We ran DFT (LDA) on S substituting for I (site 2 of 5) in NbI5 in P21/c (1 in 20) and found that its substitution energy E_sub is 1.0 eV.

We ran PET-OMAD-S (machine-learned potential) on Lu substituting for Sc (next to 2 Cu and 10 Si) in Sc2CuSi3 in Fmmm (1 in 12) and found that its substitution energy E_sub is 0.1 eV.

When a Bi substitutional on Se (Bi_Se) (site 1 of 2) in triclinic AlGaMgSe₂Te₂ in #1 (1 in every 10 substituted) is calculated with vdW-DF2 (remark: doubtful: it includes the strain energy of another functional's geometry), the substitution energy E_sub is 2.3 eV.

When a Se substitutional on S (Se_S) (next to 6 Y) in trigonal S₃SrY₂ in #164 (1 in every 12 substituted) is calculated with vdW-DF3-opt2 (remark: doubtful: it includes the strain energy of another functional's geometry), the substitution energy E_sub is 0.7 eV.

When a Si substitutional on Ga (Si_Ga) in monoclinic ordered Sc₀.₇₅Ga₀.₂₅N in #12 (1 in every 4 substituted) is calculated with DFT (PBEsol), the substitution energy E_sub is -0.6 eV.

We ran DFT (PBEsol) on Zr substituting for V in Sc2VRh5B2 in P4/mbm (1 in 4) (remark: doubtful) and found that its substitution energy E_sub is -1.1 eV.

When a Br substitutional on Te (Br_Te) (site 2 of 2) in rhombohedral Pt₃Se₄Te₂ in #146 (1 in every 8 substituted) is calculated with DFT (LDA) (remark: doubtful: it includes the strain energy of another functional's geometry), the substitution energy E_sub is 0.0 eV.

We ran DFT (PBEsol) on Sn substituting for Zr (site 1 of 2) in Zr2NbMo3N6 in P312 (1 in 6) and found that its substitution energy E_sub is 5.9 eV.

We ran hybrid DFT (HSE06) on a Sb substitutional on Sn (Sb_Sn) in tetragonal Ca₆FNSn₂ in #139 (1 in every 6 substituted) and found that its substitution energy E_sub is -0.1 eV.

When a Hg substitutional on Cd (Hg_Cd) (next to 2 S and 2 Se) in orthorhombic Cd₅S₄Se₂Zn in #25 (1 in every 20 substituted) is calculated with DFT (LDA) (remark: doubtful: it includes the strain energy of another functional's geometry), the substitution energy E_sub is 0.7 eV.

When Al substituting for Fe in YFeIrSi2 in I-4m2 (1 in 5) is calculated with hybrid DFT (HSE06), the substitution energy E_sub is -0.8 eV.

We ran DFT (LDA) on a S substitutional on Se (S_Se) in tetragonal Ag₂Ba₂F₂SeTe in #99 (1 in every 4 substituted) (remark: doubtful: it includes the strain energy of another functional's geometry) and found that its substitution energy E_sub is -0.4 eV.

When Sb substituting for Te (site 1 of 4) in HfZr2Se2Te4 in P1 (1 in 16) is calculated with DFT (r2SCAN) (remark: doubtful: it includes the strain energy of another functional's geometry), the substitution energy E_sub is 1.6 eV.

We ran r2SCAN+D3(BJ)-ATM on Zr substituting for Sc (5-fold site) in Sc3AlO6 in C2/m (1 in 12) (remark: doubtful: it includes the strain energy of another functional's geometry) and found that its substitution energy E_sub is 1.9 eV.

We ran hybrid DFT (HSE06) on Na substituting for Nb in Nb4N5 in I4/m (1 in 16) and found that its substitution energy E_sub is 2.8 eV.

We ran MACE-MPA-0 (machine-learned potential) on a C substitutional on O (C_O) in ceria (CeO₂) (1 in every 32 substituted) and found that its substitution energy E_sub is 8.2 eV.